Calculated properties

SrLaPt2Ge4 (Amm2)
functional: DFT-r2SCAN
electronic density of states at the Fermi level N(EF): 0.38 per eV per atom

ScMg3Ag4 (P4/mmm)
functional: DFT-r2SCAN
electronic density of states at the Fermi level N(EF): 0.43 per eV per atom

Mn3Ga4 (C2/m)
functional: DFT-r2SCAN
electronic density of states at the Fermi level N(EF): 0.41 per eV per atom

Sr2Pt3Ge (R-3m)
functional: DFT-r2SCAN
electronic density of states at the Fermi level N(EF): 0.50 per eV per atom

Pr3Pt3Sb4 (I-43d)
functional: DFT-r2SCAN
electronic density of states at the Fermi level N(EF): 0.70 per eV per atom

Mg2Pd5As (Pbam)
functional: DFT-r2SCAN
electronic density of states at the Fermi level N(EF): 0.38 per eV per atom

MoPt5 (Cmmm)
functional: DFT-r2SCAN
electronic density of states at the Fermi level N(EF): 0.96 per eV per atom

CoAl3 (P63/mmc)
functional: DFT-r2SCAN
electronic density of states at the Fermi level N(EF): 0.17 per eV per atom